Computed values

1. N2OSi2, knocked-on nitrogen atom, sinoite structure, axes c < b < a, bonded to 3 Si, 200-atom cell at 0 K, kicked along [0.71 -0.33 1], 32° from pointing at a bonded neighbour, on a line that passes 0.9 Å from the Si atom 1.4 Å ahead: r2SCAN molecular dynamics (remark: this method missed its lab check in oxides; from the kinematics of one head-on collision with a free atom) minimum incident H ion energy to transfer the threshold displacement energy (any surviving defect) 113 eV, minimum incident He ion energy to transfer the threshold displacement energy (any surviving defect) 41.1 eV, minimum incident B ion energy to transfer the threshold displacement energy (any surviving defect) 28.9 eV, minimum incident F ion energy to transfer the threshold displacement energy (any surviving defect) 29.1 eV, minimum incident Ar ion energy to transfer the threshold displacement energy (any surviving defect) 36.9 eV, minimum incident As ion energy to transfer the threshold displacement energy (any surviving defect) 53.5 eV
2. Sb2Te3, recoiling Te atom, tetradymite structure, bonded to 6 Sb, 140-atom cell at 0 K, at r2SCAN+rVV10's lattice, kicked along [0.09 0.91 -1 -0.23], 41° from pointing at a bonded neighbour, on a line that passes 0.9 Å from the Te atom 4.3 Å ahead: r2SCAN molecular dynamics (remark: not checked against measurements; from the kinematics of one head-on collision with a free atom) minimum incident H ion energy to transfer the threshold displacement energy (any surviving defect) 527 eV, minimum incident He ion energy to transfer the threshold displacement energy (any surviving defect) 139 eV, minimum incident B ion energy to transfer the threshold displacement energy (any surviving defect) 56.9 eV, minimum incident F ion energy to transfer the threshold displacement energy (any surviving defect) 36.3 eV, minimum incident Ar ion energy to transfer the threshold displacement energy (any surviving defect) 22.6 eV, minimum incident As ion energy to transfer the threshold displacement energy (any surviving defect) 17.6 eV
3. BN [F-43m], recoiling B atom, bonded to 4 N, 184-atom cell at 0 K, kicked along [-1 -0.72 0.65], 11° from pointing at a bonded neighbour, on a line that passes 0.3 Å from the N atom 1.5 Å ahead: r2SCAN molecular dynamics (remark: not checked against measurements; from the kinematics of one head-on collision with a free atom) minimum incident H ion energy to transfer the threshold displacement energy (any surviving defect) 110 eV, minimum incident He ion energy to transfer the threshold displacement energy (any surviving defect) 43.4 eV, minimum incident B ion energy to transfer the threshold displacement energy (any surviving defect) 34.2 eV, minimum incident F ion energy to transfer the threshold displacement energy (any surviving defect) 37.0 eV, minimum incident Ar ion energy to transfer the threshold displacement energy (any surviving defect) 51.0 eV, minimum incident As ion energy to transfer the threshold displacement energy (any surviving defect) 77.6 eV